DFT results

a single Si atom adsorbed on graphene was studied in transition-state theory on r2SCAN+rVV10 (remark: this method missed its lab check on barriers; only a scale, as the barrier is under 3 kT), where its rate per path of hopping in the easiest direction (25 °C) equals 2e+12 s⁻¹, its rate per path of hopping in the easiest direction (100 °C) equals 2.5e+12 s⁻¹, its rate per path of hopping in the easiest direction (250 °C) equals 3.1e+12 s⁻¹ and its rate per path of hopping in the easiest direction (400 °C) equals 3.6e+12 s⁻¹.